Calculated properties

an O vacancy with added H and F near the interface of amorphous HfO2 on amorphous SiO2, 0.3 Å into the amorphous HfO2 from interface 1 / r²SCAN (remark: one site in one model; a metastable level in HSE06; the same calculation in HSE06 missed its lab check) / ε(-1/-2) − E_VBM, a-HfO2 3.34 eV